DFT results

1. Ni2Si (Pnma, no. 62), Si-site Re (Re_{Si}), Δμi ≤ 0 and vacancy E_f ≥ 0 as the only bounds on the rich limits, no limits from other compounds: r2SCAN (remark: not checked against measurements) Re impurity formation energy in the Ni-rich limit, referenced to bulk Re 1.78 eV, Re impurity formation energy in the Si-rich limit, referenced to bulk Re 3.36 eV
2. interstitial La in amorphous Zr2Al2O7, +3 charge state, Fermi level at the middle of the gap, averaged over supercells using the most stable site in each: PBEsol on r2SCAN geometries (remark: not checked against measurements; a learned potential made the glass) solution energy referenced to bulk La -4.35 eV, E_sol (ref. free La atom) -9.09 eV
3. CoSi2 (Fm-3m, no. 225), Co-site Ir (Ir_{Co}), Δμi ≤ 0 and vacancy E_f ≥ 0 as the only bounds on the rich limits, no limits from other compounds: RPBE on r2SCAN geometries (remark: not checked against measurements) Ir impurity formation energy in the Co-rich limit, referenced to bulk Ir 0.01 eV, Ir impurity formation energy in the Si-rich limit, referenced to bulk Ir -1.23 eV
4. NbC (Fm-3m, no. 225), C-site Be (Be_{C}): optB86b-vdW on r2SCAN geometries (remark: not checked against measurements) solution energy of Be relative to bulk Be and diamond 1.56 eV
5. W2C (P-31m, no. 162), W-site Re (Re_{W}), Δμi ≤ 0 and vacancy E_f ≥ 0 as the only bounds on the rich limits, no limits from other compounds: r2SCAN (remark: not checked against measurements) Re impurity formation energy in the W-rich limit, referenced to bulk Re 0.48 eV, Re impurity formation energy in the C-rich limit, referenced to bulk Re 0.44 eV
6. Ti2AlN (P63/mmc), Zn on Al's site: r2SCAN (remark: not checked against measurements) heat of solution of zinc (references: bulk Zn and bulk Al) 0.58 eV
7. an extra Ti atom in porous organosilicate glass (SiCOH) with two methyl groups to three Si, charge +1, Fermi level at mid-gap, mean over cells' lowest sites: r2SCAN (remark: not checked against measurements; the glass is a bond-switching model) solution energy referenced to bulk Ti 1.63 eV, E_sol (ref. free Ti atom) -3.01 eV
8. TiSi (Pnma, no. 62), Pd at an interstitial site (Pd_{i}): optB86b-vdW on r2SCAN geometries (remark: not checked against measurements) solution energy of Pd relative to bulk Pd 3.05 eV
9. glassy Na2Si2O5, one H2 molecule, at the minimum-energy site of one simulation cell, centre 2.32 Å from the closest atom of the guest-free glass, closest contact H···O = 2.33 Å: rev-vdW-DF2 on r2SCAN+rVV10 geometries (remark: not checked against measurements; a learned potential made the glass) energy of solution from the gas phase (negative if energetically favourable) -0.10 eV
10. WC (P-6m2), Ge on W's site: optB86b-vdW on r2SCAN geometries (remark: not checked against measurements) heat of solution of germanium (references: bulk Ge and bulk W) 5.47 eV
11. V2N (P-31m), Si on N's site, the lowest of the inequivalent sites: r2SCAN (remark: not checked against measurements) Si impurity formation energy, referenced to bulk Si and N2 5.55 eV
12. interstitial La in amorphous Si4O5N2, +1 charge state, Fermi level at the middle of the gap, averaged over supercells using the most stable site in each: PBEsol on r2SCAN geometries (remark: not checked against measurements; a learned potential made the glass) solution energy referenced to bulk La -2.46 eV, E_sol (ref. free La atom) -7.21 eV
13. Nb4N3 (I4/mmm, no. 139), B at an interstitial site (B_{i}), B in its ground-state site, adjacent to 6 Nb, reference state: alpha-rhombohedral boron: RPBE on rescaled r2SCAN geometries (remark: not checked against measurements) energy of solution ΔE_sol (ZPE not included) -0.82 eV
14. ZrB2 (P6/mmm, no. 191), B-site Au (Au_{B}), Δμi ≤ 0 and vacancy E_f ≥ 0 as the only bounds on the rich limits, no limits from other compounds: PBEsol on r2SCAN geometries (remark: not checked against measurements; may not be converged with the cell's size) Au impurity formation energy in the Zr-rich limit, referenced to bulk Au 3.20 eV, Au impurity formation energy in the B-rich limit, referenced to bulk Au 4.82 eV
15. TiC (Fm-3m, no. 225), Ti-site Na (Na_{Ti}): optB86b-vdW on r2SCAN geometries (remark: not checked against measurements) heat of solution of sodium (references: bulk Na and bulk Ti) 7.72 eV
16. interstitial Mg in amorphous Y2O3, q = 0, average of the lowest-energy sites of the cells: PBEsol on r2SCAN geometries (remark: not checked against measurements; a learned potential made the glass; charge or spin leaves the guest in some cells) solution energy referenced to bulk Mg 0.04 eV, E_sol (ref. free Mg atom) -1.68 eV